Relaxed structures from a DFT study of interstitial Si near the interface of SiO2 on Si(001) (model 3)

They can include metastable forms and reference structures, such as a clean host or a free molecule. Learned potentials proposed many of the starting structures, and made any amorphous part.

A periodic cell (H6O69Si134, charge +1, net moment 1 μB), relaxed in r2SCAN:
209
Lattice="10.8886 0 0 0 10.8886 0 0.5359 0.1607 30.0152" pbc="T T T"
O 2.808 8.21 0.139
O 8.318 2.72 0.24
Si 4.403 4.123 0.636
Si 1.652 7.122 0.598
Si 3.929 9.332 0.612
Si 1.284 1.312 0.716
Si 9.14 9.112 0.743
Si 7.25 1.578 0.771
Si 9.43 3.793 0.826
Si 7.45 7.395 0.76
Si 2.816 5.429 1.838
Si 5.575 8.229 1.931
Si 2.832 0.053 1.957
Si 8.322 5.538 1.959
Si 0.092 8.226 1.967
Si 5.68 2.788 2.056
Si 8.303 10.861 2.092
Si 0.044 2.644 2.173
Si 4.227 1.402 3.319
Si 1.489 4.11 3.317
Si 4.22 6.781 3.251
Si 1.459 9.589 3.338
Si 6.988 4.184 3.392
Si 9.714 6.807 3.369
Si 6.839 9.583 3.4
Si 9.633 1.286 3.512
Si 2.853 8.172 4.624
Si 2.856 2.755 4.681
Si 0.162 5.453 4.73
Si 5.56 5.489 4.71
Si 8.278 8.185 4.679
Si 5.53 0.059 4.756
Si 8.295 2.758 4.751
Si 0.148 10.867 4.808
Si 1.504 1.396 6.084
Si 6.914 1.412 6.097
Si 4.215 4.109 6.058
Si 9.682 4.095 6.092
Si 1.52 6.835 6.054
Si 6.929 6.843 6.072
Si 4.173 9.536 6.053
Si 9.63 9.514 6.096
Si 5.562 2.765 7.445
Si 2.868 5.471 7.421
Si 8.296 5.462 7.419
Si 5.558 8.205 7.426
Si 11.017 8.165 7.423
Si 2.838 10.903 7.431
Si 8.284 10.918 7.433
Si 0.139 2.736 7.457
Si 4.2 1.388 8.776
Si 9.644 1.377 8.814
Si 1.518 4.101 8.784
Si 6.943 4.112 8.8
Si 4.217 6.83 8.8
Si 9.666 6.806 8.782
Si 1.466 9.545 8.787
Si 6.911 9.574 8.792
Si 5.547 0.059 10.148
Si 11.042 5.447 10.127
Si 2.834 8.193 10.144
Si 8.285 8.181 10.103
Si 2.867 2.741 10.156
Si 8.286 2.748 10.18
Si 5.591 5.472 10.158
Si 11.003 10.894 10.163
Si 1.503 1.366 11.5
Si 6.876 1.414 11.546
Si 4.241 4.102 11.519
Si 9.708 4.1 11.503
Si 1.489 6.805 11.504
Si 6.959 6.84 11.505
Si 9.613 9.52 11.49
Si 4.187 9.579 11.489
Si 8.368 5.488 12.838
Si 10.95 8.118 12.833
Si 5.573 8.232 12.807
Si 8.212 10.865 12.822
Si 11.051 2.717 12.859
Si 2.896 5.47 12.86
Si 2.827 10.897 12.894
Si 5.549 2.791 12.981
Si 9.594 1.333 14.096
Si 1.409 9.463 14.147
Si 1.543 4.102 14.205
Si 4.25 6.9 14.186
Si 4.154 1.365 14.317
Si 7.037 4.202 14.254
Si 9.644 6.821 14.32
Si 6.868 9.543 14.256
Si 10.884 10.796 15.436
Si 8.358 2.719 15.537
Si 5.849 5.824 15.544
Si 2.811 8.189 15.517
Si 11.071 5.409 15.584
Si 2.993 2.921 15.672
Si 8.247 8.227 15.653
Si 5.546 10.925 15.663
O 1.061 0.947 16.148
Si 4.91 3.972 16.351
Si 10.082 3.684 16.81
Si 7.196 1.213 16.916
Si 1.706 6.636 16.877
Si 3.98 9.652 16.893
Si 9.351 9.82 16.941
O 2.345 2.724 17.232
Si 0.824 2.079 17.284
Si 6.889 7.139 17.261
O 8.287 0.092 17.44
O 2.902 5.659 17.525
H 3.062 10.569 17.626
O 4.901 4.111 18.12
H 9.662 4.086 18.167
O 0.975 7.324 18.159
O 6.631 2.025 18.254
O 9.871 9.063 18.308
Si 5.331 8.526 18.381
O 0.367 1.294 18.619
Si 6.245 3.416 18.949
Si 3.452 4.986 18.901
O 7.456 4.476 18.951
O 9.51 6.463 18.954
Si 10.534 7.735 18.973
Si 7.939 6.048 19.153
O 5.965 9.769 19.265
O 4.688 7.478 19.513
Si 10.874 1.216 20.188
O 5.607 3.205 20.387
O 9.271 1.095 20.469
O 11.005 8.116 20.468
O 7.687 6.336 20.739
Si 5.624 10.358 20.745
O 4.668 0.771 20.762
O 0.54 2.574 20.835
O 0.669 10.751 20.774
Si 4.496 7.631 21.142
O 3.123 2.81 21.202
Si 4.633 2.289 21.318
Si 10.919 9.412 21.439
O 7.009 10.812 21.407
O 1.514 4.902 21.525
O 2.978 7.192 21.475
O 4.839 9.168 21.529
Si 8.567 0.206 21.648
Si 1.662 3.283 21.743
O 9.342 9.677 21.713
O 5.474 6.651 21.957
Si 6.974 6.1 22.189
Si 2.303 6.027 22.386
O 6.957 4.53 22.615
O 5.245 2.465 22.798
O 0.808 9.129 22.814
O 8.729 0.983 23.042
O 3.481 5.211 23.132
O 1.385 2.808 23.25
O 7.65 6.952 23.381
O 1.37 6.679 23.517
Si 6.217 3.481 23.623
H 1.858 3.222 23.982
Si 0.645 8.041 24
O 9.988 7.702 24.204
Si 8.111 1.206 24.515
O 7.238 2.571 24.472
O 5.344 4.341 24.675
Si 3.928 5.106 24.678
Si 8.558 7.201 24.706
O 7.202 10.8 24.918
O 2.75 4.206 25.341
O 4.066 6.572 25.322
O 1.274 8.604 25.354
O 9.353 1.424 25.52
O 8.699 5.797 25.512
O 7.962 8.363 25.67
O 5.444 8.834 25.721
H 2.803 10.57 25.811
Si 6.891 9.556 25.926
O 0.763 2.705 26.197
Si 4.549 7.665 26.424
Si 2.129 9.436 26.451
Si 10.159 2.235 26.659
Si 2.045 3.571 26.655
O 9.336 3.6 26.983
Si 8.964 5.181 26.991
O 3.245 8.397 27.046
O 3.131 2.609 27.354
O 5.29 4.163 27.423
O 6.943 10.184 27.423
O 5.405 6.842 27.534
O 1.66 4.797 27.62
O 1.128 9.994 27.591
O 5.399 1.455 27.729
O 10.194 6.023 27.661
O 7.607 5.369 27.84
O 10.343 1.195 27.891
Si 4.586 2.82 28.022
Si 6.023 5.453 28.108
Si 6.161 0.233 28.489
Si 0.577 5.544 28.556
Si 11.023 10.781 28.595
O 9.918 9.742 29.179
O 1.353 6.756 29.29
H 7.703 7.32 29.341
O 5.093 10.196 29.283
O 7.216 0.924 29.491
O 4.434 3.107 29.609
O 10.898 4.463 29.605
H 2.339 2.401 29.724
O 5.761 5.369 29.711
O 0.928 0.36 29.918

A periodic cell (H6O69Si134, charge +1, net moment 1 μB), relaxed in r2SCAN:
209
Lattice="10.8886 0 0 0 10.8886 0 0.5359 0.1607 30.0152" pbc="T T T"
O 2.818 8.2 0.145
O 8.328 2.712 0.248
Si 4.404 4.119 0.645
Si 1.661 7.112 0.601
Si 3.937 9.324 0.619
Si 1.291 1.298 0.721
Si 9.145 9.105 0.75
Si 7.256 1.571 0.775
Si 9.44 3.786 0.829
Si 7.462 7.384 0.772
Si 2.825 5.424 1.851
Si 5.586 8.22 1.938
Si 2.839 0.041 1.968
Si 8.335 5.526 1.971
Si 0.101 8.216 1.971
Si 5.685 2.778 2.06
Si 8.31 10.854 2.098
Si 0.058 2.638 2.176
Si 4.241 1.388 3.329
Si 1.503 4.098 3.327
Si 4.235 6.772 3.261
Si 1.471 9.572 3.347
Si 6.998 4.168 3.401
Si 9.73 6.794 3.379
Si 6.854 9.571 3.409
Si 9.648 1.275 3.514
Si 2.87 8.159 4.638
Si 2.872 2.744 4.691
Si 0.18 5.44 4.743
Si 5.574 5.476 4.72
Si 8.295 8.172 4.689
Si 5.548 0.046 4.767
Si 8.311 2.742 4.76
Si 0.162 10.854 4.814
Si 1.524 1.378 6.091
Si 6.937 1.394 6.112
Si 4.23 4.098 6.072
Si 9.701 4.077 6.102
Si 1.542 6.818 6.07
Si 6.949 6.825 6.082
Si 4.195 9.52 6.065
Si 9.651 9.498 6.106
Si 8.318 5.445 7.428
Si 2.889 5.458 7.448
Si 0.15 8.148 7.435
Si 5.581 8.187 7.438
Si 2.86 10.887 7.441
Si 0.162 2.716 7.466
Si 5.582 2.752 7.452
Si 8.31 10.897 7.451
Si 4.226 1.372 8.783
Si 9.679 1.355 8.83
Si 1.535 4.077 8.804
Si 6.965 4.095 8.808
Si 4.247 6.819 8.826
Si 9.69 6.785 8.793
Si 1.494 9.524 8.798
Si 6.94 9.545 8.809
Si 11.055 5.422 10.145
Si 8.315 8.15 10.127
Si 5.577 10.929 10.149
Si 2.897 2.72 10.172
Si 8.308 2.726 10.181
Si 5.628 5.458 10.179
Si 2.862 8.185 10.171
Si 11.042 10.869 10.183
Si 1.549 1.339 11.524
Si 6.909 1.388 11.545
Si 4.275 4.086 11.53
Si 9.704 4.079 11.52
Si 1.518 6.773 11.512
Si 6.999 6.808 11.549
Si 9.651 9.489 11.505
Si 4.223 9.583 11.512
Si 11.062 2.69 12.84
Si 10.982 8.076 12.848
Si 5.611 8.229 12.818
Si 8.245 10.838 12.822
Si 2.93 5.45 12.874
Si 8.383 5.438 12.92
Si 5.596 2.771 12.975
Si 2.895 10.907 12.952
Si 9.632 1.301 14.088
Si 1.473 9.415 14.135
Si 1.557 4.053 14.177
Si 4.306 6.885 14.192
Si 7.035 4.13 14.324
Si 6.918 9.521 14.272
Si 4.245 1.409 14.375
Si 9.698 6.777 14.367
Si 10.935 10.737 15.384
Si 2.862 8.159 15.548
Si 8.413 2.655 15.569
Si 11.157 5.352 15.618
Si 5.851 5.772 15.584
Si 3 2.959 15.685
Si 8.257 8.161 15.671
Si 5.642 10.932 15.698
O 1.104 0.856 16.142
Si 4.368 4.505 16.68
Si 10.142 3.627 16.817
Si 1.857 6.53 16.925
Si 4.018 9.689 16.868
Si 9.479 9.688 16.884
Si 7.366 1.097 16.995
O 2.35 2.655 17.219
Si 0.853 1.998 17.266
Si 6.87 7.093 17.31
O 8.437 10.83 17.456
O 3.256 5.632 17.556
H 3.107 10.593 17.621
O 5.166 3.613 17.796
H 9.768 4.019 18.187
O 10.141 8.916 18.173
O 1.163 7.06 18.301
O 6.961 1.864 18.385
Si 5.364 8.593 18.358
O 0.382 1.223 18.603
Si 6.392 3.312 18.825
O 7.58 4.423 18.856
O 9.565 6.41 18.956
Si 10.67 7.608 18.973
Si 7.983 5.991 19.129
Si 4.128 5.769 19.229
O 6.023 9.756 19.306
O 4.481 7.643 19.541
Si 10.929 1.223 20.18
O 5.757 3.218 20.291
O 9.332 1.146 20.505
O 11.067 8.089 20.462
O 4.689 0.848 20.648
O 7.694 6.298 20.708
Si 5.658 10.459 20.73
O 0.627 2.603 20.756
O 0.7 10.749 20.783
O 3.208 2.971 20.986
Si 4.688 2.386 21.172
Si 4.453 7.796 21.254
Si 10.93 9.401 21.409
O 7.033 10.911 21.405
O 1.561 4.978 21.484
Si 8.609 0.222 21.637
Si 1.76 3.35 21.622
O 2.959 7.357 21.634
O 4.84 9.318 21.566
O 9.337 9.663 21.61
O 5.504 6.79 21.912
Si 6.974 6.138 22.159
Si 2.297 6.08 22.415
O 6.892 4.584 22.602
O 5.203 2.52 22.698
O 0.769 9.127 22.813
O 8.802 0.902 23.077
O 1.57 2.807 23.121
O 3.502 5.28 23.136
O 7.664 6.969 23.359
O 1.317 6.666 23.544
Si 6.179 3.483 23.57
H 1.992 3.238 23.874
Si 0.623 8.053 24.012
O 9.968 7.741 24.247
O 7.223 2.548 24.362
Si 8.098 1.191 24.5
O 5.316 4.293 24.672
Si 3.925 5.103 24.684
Si 8.537 7.211 24.71
O 7.168 10.802 24.911
O 2.724 4.209 25.311
O 1.286 8.629 25.344
O 4.08 6.554 25.358
O 9.298 1.44 25.548
O 8.685 5.806 25.514
O 7.915 8.36 25.672
O 5.409 8.844 25.736
H 2.824 10.576 25.847
Si 6.86 9.565 25.928
O 0.745 2.693 26.176
Si 4.537 7.665 26.452
Si 2.128 9.441 26.463
Si 2.024 3.57 26.628
Si 10.142 2.241 26.665
O 9.339 3.616 26.993
Si 8.958 5.196 26.996
O 3.222 8.382 27.066
O 3.122 2.626 27.337
O 5.278 4.18 27.429
O 6.926 10.198 27.421
O 1.633 4.796 27.591
O 5.402 6.86 27.568
O 1.116 9.997 27.595
O 5.385 1.468 27.741
O 10.184 6.039 27.672
O 7.6 5.377 27.843
O 10.339 1.201 27.898
Si 4.57 2.835 28.021
Si 6.018 5.462 28.123
Si 6.151 0.244 28.495
Si 0.572 5.543 28.552
Si 11.014 10.783 28.602
O 9.911 9.741 29.185
O 1.368 6.74 29.29
O 5.091 10.2 29.291
H 7.718 7.306 29.353
O 7.215 0.927 29.492
O 4.415 3.121 29.609
O 10.899 4.459 29.601
H 2.348 2.374 29.718
O 5.77 5.364 29.727
O 0.92 0.353 29.928

A periodic cell (H6O69Si134, charge +2), relaxed in r2SCAN:
209
Lattice="10.8886 0 0 0 10.8886 0 0.5359 0.1607 30.0152" pbc="T T T"
O 2.801 8.202 0.133
O 8.314 2.713 0.243
Si 1.648 7.109 0.587
Si 3.921 9.325 0.606
Si 1.281 1.311 0.728
Si 4.41 4.101 0.659
Si 9.137 9.102 0.742
Si 7.25 1.569 0.778
Si 9.428 3.786 0.819
Si 7.448 7.386 0.758
Si 2.816 5.422 1.835
Si 5.572 8.224 1.924
Si 2.831 0.047 1.959
Si 8.322 5.531 1.957
Si 0.091 8.215 1.962
Si 5.685 2.771 2.075
Si 8.306 10.852 2.094
Si 0.043 2.648 2.176
Si 4.219 6.777 3.245
Si 4.225 1.39 3.328
Si 1.489 4.109 3.318
Si 1.457 9.581 3.333
Si 6.99 4.179 3.397
Si 9.713 6.8 3.367
Si 6.837 9.576 3.396
Si 9.634 1.283 3.51
Si 2.853 8.168 4.62
Si 2.855 2.753 4.681
Si 0.162 5.451 4.731
Si 5.557 5.487 4.707
Si 8.276 8.179 4.676
Si 5.533 0.05 4.758
Si 8.297 2.752 4.752
Si 0.149 10.862 4.803
Si 1.504 1.391 6.08
Si 6.916 1.407 6.097
Si 4.21 4.111 6.059
Si 9.683 4.09 6.09
Si 1.519 6.836 6.051
Si 6.928 6.838 6.069
Si 4.173 9.529 6.051
Si 9.629 9.511 6.091
Si 5.562 2.765 7.436
Si 2.862 5.476 7.426
Si 8.297 5.457 7.413
Si 5.557 8.2 7.422
Si 11.017 8.165 7.418
Si 2.841 10.9 7.426
Si 8.288 10.913 7.433
Si 0.14 2.73 7.452
Si 4.203 1.39 8.765
Si 9.65 1.375 8.813
Si 1.508 4.101 8.784
Si 6.942 4.109 8.794
Si 4.215 6.836 8.805
Si 9.664 6.805 8.774
Si 1.469 9.544 8.782
Si 6.911 9.566 8.787
Si 5.553 0.062 10.134
Si 2.872 2.748 10.142
Si 11.025 5.444 10.129
Si 8.282 8.17 10.099
Si 8.284 2.744 10.172
Si 5.59 5.47 10.151
Si 2.836 8.205 10.153
Si 11.014 10.893 10.162
Si 1.52 1.38 11.49
Si 6.88 1.409 11.536
Si 4.246 4.1 11.514
Si 9.675 4.108 11.511
Si 1.489 6.795 11.492
Si 6.953 6.827 11.508
Si 9.612 9.515 11.471
Si 4.192 9.609 11.492
Si 11.047 2.726 12.827
Si 10.942 8.105 12.806
Si 5.582 8.251 12.789
Si 8.221 10.86 12.807
Si 2.865 0.07 12.912
Si 2.902 5.469 12.854
Si 8.312 5.458 12.885
Si 5.559 2.788 12.97
Si 9.608 1.342 14.06
Si 1.41 9.493 14.061
Si 1.561 4.072 14.187
Si 4.28 6.901 14.165
Si 6.882 9.539 14.247
Si 6.984 4.152 14.324
Si 9.614 6.821 14.298
Si 4.214 1.421 14.376
Si 2.835 8.274 15.437
Si 10.903 10.795 15.364
Si 8.377 2.668 15.545
Si 11.015 5.359 15.528
Si 5.809 5.801 15.604
Si 3.003 2.966 15.729
Si 8.224 8.2 15.659
Si 5.605 10.921 15.682
O 1.079 0.879 16.161
Si 1.729 6.62 16.614
Si 4.324 4.56 16.737
Si 10.101 3.629 16.814
Si 3.996 9.675 16.881
Si 9.454 9.735 16.857
Si 7.315 1.114 16.963
Si 0.827 2.013 17.289
O 2.323 2.679 17.257
Si 6.888 7.123 17.302
O 3.027 5.672 17.401
O 8.409 10.866 17.484
H 3.078 10.577 17.631
O 5.015 4.027 18.111
O 10.246 8.883 18.061
O 6.755 1.979 18.239
H 9.725 4.05 18.175
O 1.266 6.947 18.301
Si 5.281 8.498 18.378
O 0.358 1.253 18.631
Si 6.306 3.39 18.888
O 7.548 4.444 18.913
O 9.609 6.404 18.916
Si 10.678 7.613 18.948
Si 2.615 5.893 19.096
Si 8.009 6 19.145
O 5.936 9.692 19.297
O 4.425 7.514 19.484
Si 10.921 1.182 20.214
O 5.776 3.131 20.367
O 11.16 8.068 20.402
O 9.322 1.061 20.512
O 7.799 6.306 20.731
O 4.693 0.756 20.768
Si 5.628 10.333 20.768
O 0.724 10.703 20.768
O 0.628 2.529 20.851
O 3.225 2.909 21.048
Si 4.46 7.625 21.162
Si 4.705 2.308 21.256
Si 10.978 9.354 21.407
O 7.044 10.742 21.393
O 2.964 7.154 21.568
O 4.823 9.148 21.552
O 9.38 9.566 21.575
Si 8.609 10.997 21.637
Si 1.783 3.223 21.738
O 1.533 4.852 21.671
O 5.518 6.619 21.805
Si 7.011 6.083 22.153
Si 2.331 5.979 22.527
O 6.971 4.526 22.593
O 5.23 2.486 22.769
O 0.82 9.045 22.793
O 8.81 0.782 23.073
O 1.654 2.613 23.213
O 3.568 5.205 23.195
O 7.624 6.955 23.363
Si 6.252 3.451 23.593
O 1.402 6.648 23.64
H 2.079 3.039 23.968
Si 0.633 8.019 24.038
O 9.971 7.674 24.181
O 7.308 2.51 24.351
Si 8.142 1.132 24.504
O 5.423 4.281 24.704
Si 4.005 5.043 24.747
Si 8.537 7.184 24.698
O 7.18 10.777 24.933
O 2.809 4.133 25.355
O 4.122 6.509 25.388
O 1.222 8.652 25.373
O 9.363 1.384 25.523
O 8.679 5.777 25.494
O 7.951 8.345 25.665
O 5.433 8.811 25.758
H 2.828 10.552 25.834
Si 6.881 9.536 25.948
O 0.766 2.682 26.18
Si 4.55 7.641 26.473
Si 2.126 9.434 26.473
Si 10.162 2.216 26.654
Si 2.046 3.539 26.662
O 9.334 3.582 26.956
Si 8.953 5.161 26.977
O 3.214 8.354 27.044
O 3.112 2.582 27.4
O 5.246 4.172 27.445
O 6.945 10.172 27.438
O 1.646 4.788 27.59
O 10.182 6.007 27.644
O 5.404 6.849 27.606
O 1.148 10.003 27.624
O 5.407 1.458 27.73
O 7.594 5.34 27.825
O 10.347 1.193 27.899
Si 4.576 2.808 28.044
Si 6.019 5.44 28.135
Si 6.157 0.229 28.495
Si 0.568 5.531 28.54
Si 11.022 10.782 28.613
O 9.916 9.736 29.18
O 1.349 6.738 29.278
H 7.706 7.304 29.339
O 5.076 10.195 29.276
O 7.207 0.912 29.505
O 4.443 3.082 29.635
O 10.889 4.449 29.589
H 2.333 2.394 29.729
O 5.79 5.334 29.741
O 0.906 0.363 29.947

A periodic cell (H6O69Si134, charge +2), relaxed in r2SCAN:
209
Lattice="10.8886 0 0 0 10.8886 0 0.5359 0.1607 30.0152" pbc="T T T"
O 2.819 8.193 0.146
O 8.336 2.697 0.242
Si 4.416 4.094 0.599
Si 1.665 7.096 0.574
Si 3.941 9.315 0.601
Si 1.295 1.28 0.681
Si 7.262 1.554 0.747
Si 7.456 7.37 0.738
Si 9.147 9.093 0.711
Si 9.451 3.773 0.806
Si 2.835 5.407 1.837
Si 5.589 8.206 1.93
Si 2.837 0.036 1.957
Si 5.684 2.763 2.047
Si 8.329 5.518 1.955
Si 0.096 8.206 1.958
Si 8.317 10.837 2.088
Si 0.068 2.617 2.161
Si 4.228 6.765 3.242
Si 4.234 1.385 3.313
Si 1.5 4.091 3.306
Si 1.463 9.569 3.323
Si 6.988 4.165 3.377
Si 9.719 6.791 3.36
Si 6.85 9.565 3.394
Si 9.641 1.275 3.494
Si 2.859 8.156 4.636
Si 2.865 2.741 4.692
Si 0.17 5.437 4.732
Si 5.567 5.476 4.719
Si 8.287 8.168 4.692
Si 5.539 0.044 4.76
Si 8.298 2.743 4.757
Si 0.152 10.848 4.812
Si 1.509 1.378 6.082
Si 6.919 1.398 6.101
Si 4.218 4.103 6.066
Si 9.687 4.084 6.09
Si 1.522 6.82 6.057
Si 6.936 6.826 6.077
Si 4.181 9.524 6.054
Si 9.638 9.499 6.103
Si 8.305 5.448 7.438
Si 0.139 8.152 7.448
Si 5.562 8.192 7.441
Si 0.143 2.721 7.469
Si 5.568 2.758 7.464
Si 2.865 5.465 7.45
Si 2.845 10.889 7.451
Si 8.289 10.906 7.453
Si 4.204 1.382 8.788
Si 9.655 1.365 8.825
Si 1.512 4.085 8.802
Si 6.95 4.103 8.818
Si 4.218 6.83 8.817
Si 9.673 6.792 8.8
Si 1.476 9.534 8.808
Si 6.914 9.558 8.804
Si 8.291 8.171 10.129
Si 5.555 0.054 10.169
Si 2.865 2.73 10.186
Si 8.293 2.731 10.207
Si 11.033 5.427 10.168
Si 5.59 5.469 10.18
Si 2.848 8.198 10.191
Si 11.012 10.889 10.196
Si 1.508 1.361 11.54
Si 4.248 4.09 11.533
Si 9.696 4.069 11.549
Si 1.504 6.785 11.518
Si 6.95 6.84 11.524
Si 9.619 9.512 11.511
Si 4.2 9.606 11.536
Si 6.887 1.396 11.568
Si 10.966 8.105 12.84
Si 5.597 8.263 12.847
Si 11.051 2.697 12.925
Si 2.912 5.455 12.889
Si 8.312 5.455 12.872
Si 8.222 10.854 12.869
Si 5.554 2.776 13.003
Si 2.849 10.939 12.974
Si 9.603 1.293 14.167
Si 1.573 4.088 14.247
Si 4.285 6.893 14.183
Si 1.446 9.437 14.151
Si 6.995 4.158 14.305
Si 9.63 6.788 14.275
Si 6.885 9.555 14.332
Si 4.181 1.435 14.416
Si 11.038 5.395 15.544
Si 2.849 8.157 15.518
Si 10.931 10.721 15.487
Si 8.337 2.702 15.587
Si 5.815 5.806 15.583
Si 8.295 8.165 15.654
Si 3.027 3.031 15.812
Si 5.55 10.959 15.757
O 1.105 0.901 16.147
Si 10.096 3.667 16.793
Si 4.602 4.388 16.827
Si 1.48 6.794 16.842
Si 4.009 9.603 16.918
Si 7.262 1.181 17.027
Si 9.4 9.713 16.976
O 8.326 10.884 17.22
Si 0.802 2.027 17.278
O 2.3 2.695 17.306
Si 6.97 7.052 17.257
O 5.759 3.448 17.511
O 0.583 7.831 17.708
H 3.081 10.454 17.715
O 2.231 5.95 18.035
H 9.766 4.093 18.162
Si 5.414 8.456 18.349
O 9.535 9.13 18.517
O 11.169 1.223 18.576
O 7.171 1.754 18.575
Si 3.43 5.2 18.8
Si 6.584 3.225 18.886
Si 10.431 7.846 18.946
O 9.594 6.45 18.987
O 7.703 4.382 19.087
Si 8.036 5.98 19.181
O 6.061 9.689 19.226
O 4.705 7.417 19.465
O 5.591 3.239 20.143
Si 10.879 1.192 20.168
O 11.159 8.138 20.355
O 9.297 1.057 20.509
O 4.776 0.773 20.608
O 0.567 2.575 20.739
O 7.711 6.394 20.723
Si 5.682 10.33 20.677
O 0.729 10.762 20.767
O 3.162 2.788 21.036
Si 4.689 2.307 21.122
Si 4.509 7.623 21.1
O 1.573 4.88 21.434
O 2.995 7.177 21.435
O 4.816 9.176 21.435
Si 11.008 9.391 21.386
O 7.05 10.709 21.419
Si 1.721 3.257 21.627
O 9.418 9.589 21.646
Si 8.612 10.993 21.64
O 5.495 6.683 21.948
Si 6.995 6.124 22.162
Si 2.328 5.998 22.331
O 5.296 2.487 22.609
O 6.984 4.548 22.553
O 0.872 9.082 22.769
O 8.793 0.826 23.064
O 1.478 2.765 23.137
O 3.506 5.189 23.085
O 7.664 6.951 23.376
Si 6.239 3.456 23.508
O 1.375 6.624 23.464
H 1.948 3.178 23.87
Si 0.677 7.999 23.953
O 10.016 7.691 24.178
O 7.259 2.524 24.338
Si 8.116 1.159 24.481
O 5.356 4.259 24.602
Si 3.959 5.059 24.624
Si 8.586 7.196 24.686
O 7.178 10.791 24.933
O 2.772 4.176 25.3
O 4.116 6.513 25.297
O 1.312 8.553 25.312
O 9.326 1.415 25.522
O 8.729 5.791 25.499
O 7.994 8.354 25.661
O 5.462 8.793 25.709
H 2.825 10.531 25.802
Si 6.902 9.527 25.915
O 0.774 2.674 26.148
Si 4.567 7.619 26.396
Si 2.149 9.385 26.417
Si 10.172 2.217 26.629
Si 2.055 3.543 26.602
O 9.374 3.591 26.982
Si 8.986 5.169 26.971
O 3.258 8.342 27.022
O 3.137 2.588 27.327
O 5.311 4.132 27.4
O 6.947 10.139 27.426
O 5.418 6.812 27.528
O 1.66 4.761 27.582
O 1.139 9.938 27.565
O 5.407 1.428 27.716
O 10.204 6.015 27.666
O 7.628 5.344 27.827
O 10.378 1.175 27.867
Si 4.592 2.795 27.987
Si 6.043 5.424 28.08
Si 6.171 0.208 28.468
Si 0.596 5.516 28.526
Si 11.046 10.751 28.554
O 9.929 9.727 29.159
O 1.387 6.72 29.27
H 7.698 7.291 29.324
O 5.101 10.188 29.287
O 7.227 0.901 29.477
O 4.436 3.084 29.583
O 10.924 4.449 29.601
H 2.352 2.375 29.698
O 5.784 5.336 29.692
O 0.953 0.319 29.891
